Simulation summary

Within DFT-r2SCAN, Bi at the Zr position in zirconium carbide [Fm-3m, cubic] (rich limits set by the pure elements or spontaneous vacancies, ignoring other compounds) (remark: not checked against measurements) is found to have a Bi impurity formation energy in the Zr-rich limit, referenced to bulk Bi of 7.01 eV and a Bi impurity formation energy in the C-rich limit, referenced to bulk Bi of 5.86 eV.
Within r2SCAN-D4/SMD//B3LYP-D4, water attack on cluster-modeled SiO2 (Si(OSiH3)(OH)2-OSiH3) with Si-O bond rupture in aqueous solution (6 further explicit waters, in pure water, associative path) (remark: this method missed its lab check) is found to have an activation free energy at 25 °C (largest rise from the reactants or any earlier minimum) of 66.5 kJ/mol and a log10 of the per-bond transition state theory rate in s⁻¹ at 25 °C in pure H2O of 1.1.
the gas-phase abstraction Ir(acac)3 + H → Ir(CH3C(O)CHC(CH2)O)(acac)2 + H2 (acac: acetylacetonate) was studied in ωB97X-D3(BJ), where its Δ_rS(298 K, 1 bar) equals 26.8 J/(mol K) and its vibrational zero-point term in Δ_rH equals -8.5 kJ/mol.
The reaction Ge-Se + H2O → Ge-OH + H-Se of one molecule with one Ge-Se bond in non-crystalline GeSe2 (at one 2.39 Å bond picked as typical, with the attacked Ge bonded to 4 Se, and the leaving Se to 2 Ge at an angle of 78° to the bond) was studied in rev-vdW-DF2 on r2SCAN+rVV10 geometries (remark: barely checked against measurements; a learned potential made the glass; probably about 0.2 eV too low, to judge by coupled cluster on molecules; the highest of 2 saddles), where its energy of the activated complex relative to the free gas and the bare glass equals 1.04 eV and its ΔE‡ relative to the molecule's lowest minimum beside the bond equals 1.42 eV.
Within DFT-r2SCAN, an O atom (bonded to 4 In; 3.42 Å from the defect) at interstitial H (charge -1; as a hydroxyl; nearest metals In at 2.6 Å, In at 3.0 Å, In at 3.0 Å, In at 3.3 Å and In at 3.3 Å) in amorphous In-Zn oxide (In:Zn = 5:1) (remark: such values missed their lab check; a learned potential made the glass; the structure isn't a minimum in HSE06; it may ionize in a larger cell; metals trap two of the electrons, and in HSE06 such forms are almost never as stable as charge +1; includes a lasting rearrangement of the glass; the sign means little, as η is near 1) is found to have a ¹⁷O C_Q of 1.70 MHz and an asymmetry parameter η of the electric field gradient tensor of 0.99.
Decohesion between adjacent (001) planes in nickel germanide [Pnma, orthorhombic] (MnP-type structure, axes b < a < c, cut between atomic planes 1.00 Å apart, with Ge outermost on both sides) was studied in DFT-r2SCAN, where its decohesion energy without relaxation at a separation of 0.15 Å beyond the equilibrium interplanar spacing equals 0.110 J/m², its decohesion energy without relaxation at a separation of 0.3 Å beyond the equilibrium interplanar spacing equals 0.365 J/m², its decohesion energy without relaxation at a separation of 0.45 Å beyond the equilibrium interplanar spacing equals 0.689 J/m², its decohesion energy without relaxation at a separation of 0.6 Å beyond the equilibrium interplanar spacing equals 1.032 J/m², its decohesion energy without relaxation at a separation of 0.8 Å beyond the equilibrium interplanar spacing equals 1.473 J/m² and its decohesion energy without relaxation at a separation of 1.05 Å beyond the equilibrium interplanar spacing equals 1.957 J/m².
Within r2SCAN with half a core hole, an O atom (of a hydroxyl; neighbours Zn at 2.02 Å (which has 5 O), In at 2.17 Å (6 O), Zn at 2.18 Å (5 O); H at 0.981 Å; 0.98 Å from the defect) at interstitial H (charge +1; as a hydroxyl; nearest metals Zn at 2.4 Å, Ga at 2.4 Å, In at 2.4 Å, Zn at 2.6 Å and In at 2.7 Å) in amorphous In-Ga-Zn-O (In:Ga:Zn = 2:1:3) (remark: such values missed their lab check; a learned potential made the glass; includes a lasting rearrangement of the glass) is found to have an E_onset(with defect) − E_onset(without defect) for the same atom's O K-edge absorption of 2.37 eV and a ΔE_centroid (O K-edge XAS, relative to the same atom without the defect) of 1.55 eV.
Within r2SCAN+rVV10 on r2SCAN geometries, decohesion between adjacent (0001) planes in silicon carbide [P63mc, hexagonal] (6H polytype, cut between atomic planes 1.89 Å apart, with Si outermost on one side and C on the other) (remark: not checked against measurements) is found to have a critical stress σ_c for rigid cleavage, estimated at the r²SCAN peak-stress opening of 58.3 GPa.
an additional nickel atom in the amorphous Al3O3N matrix (charge 0, mean over cells) was studied in DD-PBE0 on r2SCAN geometries (remark: not checked against measurements; a learned potential made the glass; a lower path may be missing; an electronic state is unsure), where its overall barrier to travel 10 Å from the most stable position equals 2.25 eV.
Within r2SCAN+rVV10, the reaction GaCl(g) + H* → GaHCl* (insertion in a surface bond) at a surface N atom on H-covered GaN(000-1) (H on three top atoms in four, 1.05 nm² cell) is found to have a transition-state interatomic distance of the Ga–N bond made in the reaction of 3.08 Å, a transition-state interatomic distance of the Ga–H bond made in the reaction of 1.66 Å, a d(N–H) at the TS (bond cleaved) of 1.77 Å and a lower bound on ν‡ (imaginary mode, absolute value) of 801 cm-1.
scission of surface-bound COOH into surface-bound CO and OH on the Si/Ti termination of Ti5Si3(0001) was studied in RPBE//rev-vdW-DF2 (remark: the program warned about an electronic state), where its forward barrier E_a,fwd, referenced to the adsorbed reactant equals 0.03 eV.
Within HSE06-D3//r2SCAN+rVV10, W(NtBu)2(NMe2)2 adsorbed on fluorinated bixbyite Y2O3(111), with 3.1 bridging F per nm² (coverage 0.52 per nm², intact) (remark: not checked against measurements) is found to have an adsorption energy, negative when adsorption is favourable of -2.40 eV.
RuCl(CO)(a) → Ru(CO)(a) + Cl(a) on RuAl(110)-Al/Ru was studied in r2SCAN+rVV10//rev-vdW-DF2 (remark: this method puts whole depositions too far uphill; the slab's lower magnetic state isn't used), where its reaction energy with each species adsorbed separately equals 0.47 eV.
Within DFT-r2SCAN, the O–Y complex (O_i–Y_La) in hexagonal lanthanum oxide (charge -2, on the O site with 4 La at 2.37 to 2.45 Å, atom: O with 4 La at 2.26 to 3.06 Å and 4 O at 2.69 to 2.85 Å, part of the defect) is found to have a ground-state partial charge on oxygen from Bader analysis of -1.33 e.
Within optB88-vdW//rev-vdW-DF2, the reaction PF3* → PF2* + F* on Ni/Si-terminated NiSi(010) (axes b < a < c) (remark: not checked against measurements) is found to have a reaction energy with each species adsorbed separately of -1.06 eV.
Within RPBE on rescaled r2SCAN geometries, the pair of off-center substitutional F atoms on Ru sites in Ru [P63/mmc] (96-site supercell, 3.73 Å apart on lattice sites 3.79 Å apart, no shared host neighbours, each F beside 3 Ru) (remark: the same calculation in r2SCAN missed its lab check on indium's pairs in Cu and Ag; may include binding to the vacancy beside F) is found to have an E_b (positive if bound) of 0.002 eV.